DFT results

held-flat layered hexagonal GaN with P on the anion site at 4.17% occupancy, Ga48P2N46 cell at its equilibrium lattice parameters; DFT (LDA) (remark: not checked against measurements); total energy relative to the wurtzite structure 505.2 meV per formula unit
Zn-Hf co-doped h-BN-like Al0.67Sc0.33N (4.17% Zn, 4.17% Hf of cation sites), constrained to be planar, zero pressure, one Al28Sc16Hf2Zn2N48 SQS; DFT (r2SCAN) (remark: not checked against measurements); total energy relative to the wurtzite structure 66.0 meV per formula unit